Calculated properties

Within HSE06, Cu2Se [P43212] (remark: doubtful: it relaxed to a cell whose proportions differ from the given one's by over 8%) is found to have a calculated band gap of 1.2 eV. Experimentally, Cu2Se (phase not stated) has a band gap of 1.4 eV (300 K, indirect). Within r2SCAN, GeSi3 [R-3] (-0.5% biaxial strain in the (0001) plane) is found to have a strain-induced change in total energy of 0.613 meV per atom and an average of the two in-plane principal stresses (tension taken as positive) of -1.036 GPa.